* ordered ZnSe₀.₇₅S₀.₂₅ [P4̄3m]: DFT (r2SCAN) density 5.02 g/cm³, energy above competing phases 7 meV/atom, cohesive energy 2.93 eV/atom
* Au₈NiS₁₆Sc₇ [C2/m]: r2SCANh density 5.76 g/cm³, energy above competing phases 50 meV/atom
* NiPd2Te2 [Ibam]: DFT (r2SCAN) density 9.37 g/cm³, energy above competing phases 21 meV/atom, cohesive energy 3.78 eV/atom, states at Fermi level 0.52 per eV per atom
* CsCo3O6 [Cmcm]: DFT (r2SCAN) density 4.71 g/cm³, energy above competing phases -16 meV/atom, cohesive energy 4.57 eV/atom
* hexagonal close-packed zinc: r2SCAN+rVV10 density 7.71 g/cm³, cohesive energy 1.68 eV/atom, states at Fermi level 0.177 per eV per atom [lab value: density = 7.15 g/cm³ (hcp), cohesive energy = 131 kJ/mol (heat of atomization)]
* La₁₂O₂₈Sb₃V [C2/m], ISPIN = 1: r2SCANh density 6.49 g/cm³
* AgTeY₄ [P2₁/m]: r2SCAN+rVV10 density 5.92 g/cm³, energy above competing phases 35 meV/atom, cohesive energy 4.45 eV/atom, states at Fermi level 0.60 per eV per atom
* Be35RhO36 [P3m1]: DFT (r2SCAN) density 3.25 g/cm³, energy above competing phases 66 meV/atom, cohesive energy 6.19 eV/atom
* BaPt2SnBi [P21/m]: r2SCAN+rVV10 density 11.41 g/cm³, energy above competing phases -11 meV/atom, cohesive energy 4.89 eV/atom, states at Fermi level 0.44 per eV per atom
* I₂Te₂V [C2/m]: r2SCAN+D4 density 5.57 g/cm³, energy above competing phases 180 meV/atom
* VTe3 [Cmcm]: r2SCAN+rVV10 density 7.14 g/cm³, energy above competing phases 162 meV/atom, cohesive energy 3.36 eV/atom, states at Fermi level 0.38 per eV per atom
* hexagonal GePd₂: DFT (PBEsol) density 10.75 g/cm³, energy above competing phases -67 meV/atom, states at Fermi level 0.22 per eV per atom [lab value: density = 10.69 g/cm³ (Fe2P type, X-ray density)]
* zincblende boron phosphide: DFT (r2SCAN) density 2.97 g/cm³, cohesive energy 5.27 eV/atom [lab value: density = 2.97 g/cm³ (cubic, theoretical density), cohesive energy = 984 kJ/mol (heats of formation)]
* alpha-LiFeO2-type lithium indium oxide: DFT (r2SCAN) density 5.85 g/cm³, energy above competing phases -44 meV/atom, cohesive energy 4.35 eV/atom
* La₂NiRh [Amm2]: DFT (r2SCAN) density 7.86 g/cm³, energy above competing phases 12 meV/atom, cohesive energy 5.02 eV/atom, states at Fermi level 0.58 per eV per atom
* BPSi₂ [Pca2₁]: DFT (r2SCAN) density 2.65 g/cm³, energy above competing phases 190 meV/atom, cohesive energy 4.78 eV/atom